Simulation summary

Calculations on F transport along the Σ5 (001) twist grain boundary in fcc Rh with r²SCAN (remark: this method missed its lab check) yield an activation enthalpy of diffusion in the [310] direction, including any defect formation enthalpy of 1.52 eV, an activation enthalpy of diffusion in the [-130] direction, including any defect formation enthalpy of 1.52 eV, an activation energy difference relative to bulk diffusion, along the easiest direction of -0.94 eV and an activation energy of the triple product sδD_gb minus that of bulk diffusion (easiest direction) of -2.31 eV.